{"compound": "a-CaMgSi2O6", "system": "reaction Mg-O + H2O → Mg-OH + H-O of one molecule with one Mg-O bond, at one 2.1 Å bond picked for a low transition state, with the attacked Mg bonded to 4 O, and the leaving O to 1 Si, 1 Mg and 2 Ca at angles of 92°, 97° and 110° to the bond", "method": "r2SCAN+rVV10", "remark": "this method missed its lab check on reaction energies; a learned potential made the glass; other bonds change too; the search is unsure in glasses with a metal; the molecule falls apart with next to no barrier; includes a lasting rearrangement of the glass", "ΔrE relative to the infinitely separated molecule and glass, negative if exoergic [eV]": -0.61}
{"compound": "bare Ru(0001) surface", "system": "reaction NiCp2 → C10H9Ni* + H* (by C-H scission; NiCp2 = bis(cyclopentadienyl)nickel), slab cell with a surface area of 1.01 nm²", "method": "r2SCAN+rVV10", "remark": "not checked against measurements", "adsorbed-product state energy with respect to the isolated reactants (with annealing of the surface) [eV]": -4.43}
{"compound": "splitting of chemisorbed SiF3I into adsorbed SiF3 and an iodine adatom on Si-terminated TaSi2(10-12)", "method": "r2SCAN+rVV10//rev-vdW-DF2", "remark": "not checked against measurements; the surface itself rearranges", "ΔE_rxn (species adsorbed separately) [eV]": -1.34}
{"compound": "reaction Ti(N(CH3)2)2(NH)Cl* → Ti(N(CH3)2)2(NH)* + Cl* on N/Ti-terminated TiN(100)", "method": "RPBE//rev-vdW-DF2", "remark": "this method puts whole depositions too far uphill", "ΔE_rxn (species adsorbed separately) [eV]": 0.43}